formula, space group, functional, electronic DOS in a window of about ±0.2 eV centered on the Fermi energy [states/eV per atom], Fermi-surface average of vF [10⁵ m/s]
WRh, #221, PBE, 1.734, 3.889
MoP, P-6m2, PBEsol, 0.384, 6.297